When the (211) surface of LaCoGe (P213) (no spin) is calculated with r²SCAN, the surface formation energy is 1.29 J/m^2.
We ran r²SCAN+rVV10 on the (110) Si5B11C5P11 surface (Pmm2) (remark: may be polar) and found that its surface formation energy is 2.78 J/m^2.
We ran r²SCAN on the (1-10) LiCu3ZnSi2S7 surface (P1) and found that its surface formation energy is 0.52 J/m^2.
We ran r²SCAN+D4 on the (10-11) surface of GaGeTe (P63mc) (remark: may be polar) and found that its surface formation energy is 0.79 J/m^2.
When the (411) Zr5AgIn2 surface (I4/mcm) is calculated with r²SCAN, the surface formation energy is 1.56 J/m^2.
When the (01-1) La5Al3Ti3O18 surface (P-1) is calculated with r²SCAN, the surface formation energy is 1.33 J/m^2.
When the (001) ZnTa2O6 surface (C2) is calculated with GGA-PBEsol, the surface formation energy is 0.54 J/m^2.
We ran r²SCAN on the (110) Zn10Pd3O16 surface (Pmmm) and found that its surface formation energy is 0.99 J/m^2.
We ran r²SCAN on the (001) RhZnAl2 surface (I4/mmm) and found that its surface formation energy is 0.93 J/m^2.
We ran r²SCAN on the (331) Ta7Ru16Al9 surface (Fm-3m) and found that its surface formation energy is 3.12 J/m^2.
When the (001) GaZr2AsS2 surface (P-4m2) is calculated with r²SCAN, the surface formation energy is 0.49 J/m^2.
We ran LDA on the (100) ScTiPd2Sn2 surface (P-4m2) and found that its surface formation energy is 1.67 J/m^2.
When the (201) Zr8Ni9Si7 surface (Cm) (no spin) is calculated with r²SCAN, the surface formation energy is 2.02 J/m^2.
We ran r²SCAN on the (100) surface of InB3P4 (I-42m) and found that its surface formation energy is 0.56 J/m^2.
We ran r²SCAN on the (110) LiCa2ZnN surface (P4/mmm) and found that its surface formation energy is 0.47 J/m^2.
We ran r²SCAN on the (102) Ag2GaBSe4 surface (I-4) and found that its surface formation energy is 0.33 J/m^2.
When the (110) CdIn2GeN4 surface (Pmn2_1) is calculated with r²SCAN, the surface formation energy is 1.40 J/m^2.
We ran r²SCAN on the (001) SrLaMgHfO5F surface (P2_1) and found that its surface formation energy is 0.99 J/m^2.
We ran r²SCAN on a (100)-oriented surface of huttonite (ThSiO4) and found that its surface formation energy is 0.90 J/m^2.
We ran r²SCAN on the (100) FeCoGe2 surface (P2_1) and found that its surface formation energy is 1.19 J/m^2.
When the (111) FeB surface (Cmcm) is calculated with r²SCAN, the surface formation energy is 2.17 J/m^2.
When the (131) surface of C49 TiSi2 (Cmcm) is calculated with GGA-PBEsol, the surface formation energy is 1.78 J/m^2.
When the (001) surface of SrMgCdP2 (P21/m) is calculated with GGA-PBEsol, the surface formation energy is 0.67 J/m^2.
When the (100) surface of Zr3As2 (Pnma) is calculated with r²SCAN, the surface formation energy is 1.58 J/m^2.
We ran r²SCAN on the (001) inverse spinel NiGa2O4 surface (Imma) (remark: may be polar) and found that its surface formation energy is 1.84 J/m^2.
When the (100) cubic perovskite RbPaO3 surface (another cut) is calculated with r²SCAN+rVV10 (remark: may be polar), the surface formation energy is 1.53 J/m^2.
When the (111) Nb10ZnAl4 surface (P4_2/mnm) is calculated with r²SCAN, the surface formation energy is 2.44 J/m^2.
When the (10-1) ScHf9N12 surface (P2/m) is calculated with r²SCAN, the surface formation energy is 1.84 J/m^2.
When the (001) surface of SnIrBr5 (C2/m) is calculated with r²SCAN, the surface formation energy is 0.01 J/m^2.
When the (11-20) Co3Al3Si surface (R-3m) is calculated with r²SCAN, the surface formation energy is 1.88 J/m^2.
We ran r²SCAN on the (110) Ta4CN3 surface (C2) and found that its surface formation energy is 3.06 J/m^2.
When the (001) YHf4N6 surface (Cmcm) is calculated with r²SCAN, the surface formation energy is 1.97 J/m^2.